Simulation summary

Q: What does HSE give for Dy6NpO12 in R-3 (remark: 4f levels left out)?
A: The calculated Eg is 3.8 eV.

Q: What does HSE give for Ca3Al2P4 in C2/c?
A: The calculated Eg is 1.9 eV.

Task: estimate the HSE result for CuAu-I InAlAs2.
Answer: calculated Eg 1.5 eV

Q: What does HSE give for Ba3MgSb2O9 in P63/mmc?
A: The calculated Eg is 4.8 eV.

Task: estimate the r²SCAN result for atokite (Pd3Sn).
Answer: calculated Eg 0.0 eV

Q: What does r2SCAN+rVV10 give for Sc2AgSi2 in P4/mbm?
A: The calculated Eg is 0.0 eV.

Task: estimate the G0W0 with spin-orbit coupling result for Sr5(AsO4)3F apatite.
Answer: calculated Eg 7.4 eV

Task: estimate the HSE result for Hf3SnO8 in P1.
Answer: calculated Eg 5.4 eV